First-principles data

Q: What does PBEsol give for Ba2CaZn11 (Immm) (remark: doubtful: the cells may differ in a second way, such as a distortion that only some of them made, so their differences needn't come from the stated change)?
A: The density of states N(E) averaged over approximately E_F ± 0.4 eV is 0.474 states/eV per atom, the G_H is 20.55 GPa and the polycrystalline Young's modulus (Hill) is 53.29 GPa.

Q: What does r2SCAN give for the point defect Bi_Zr in ordered Hf0.75Zr0.25O2 (I-42m) (sublattice concentration 1/5)?
A: The calculated width of the largest electronic gap close to E_F is 3.300 eV and the calculated energy of the lowest unoccupied state relative to the highest occupied state is 0.347 eV.

Q: What does rev-vdW-DF2 give for a nanosheet of MgSn3O4 (I4mm) (1 monolayer) (remark: doubtful: differences from other cells or methods may come from unequal k-meshes, smearings or other settings)?
A: The hole effective mass m_h* harmonically averaged over directions is 2.649 m0.

Q: What does PBEsol give for the point defect V_O⁰ (next to 2 Ta) in Pb2FeTaO6 (Amm2) (30 atoms per supercell, pure elements as reference) (remark: not the ground state)?
A: The formation energy is 4.46 eV.

Task: estimate the HSE06 result for Mg4Sc4Sn4PN11 (P1) (two solute atoms far from each other).
Answer: calculated width of the largest electronic gap close to E_F 2.657 eV, calculated energy of the lowest unoccupied state relative to the highest occupied state 2.657 eV and E_int of the pair (< 0 for attraction) -0.757 eV

Task: estimate the PBEsol result for the point defect Fe_Mo in A15 Mo3Al (x_Fe = 4.17%).
Answer: density of states N(E) averaged over approximately E_F ± 0.4 eV 0.506 states/eV per atom

Task: estimate the AM05 result for a (101) slab of PtAuSn4 (P4/mmm) (11.4 Å thick) (remark: doubtful).
Answer: density of states N(E) averaged over approximately E_F ± 0.2 eV 0.458 states/eV per atom

Q: What does vdW-DF-cx give for the point defect N_i⁰ in Ni6In2C (P4/mmm) (simulation box of 36 atoms) (remark: doubtful: the cell's symmetry or starting geometry may have kept it from a lower structure)?
A: The density of states N(E) averaged over approximately E_F ± 0.4 eV is 0.642 states/eV per atom.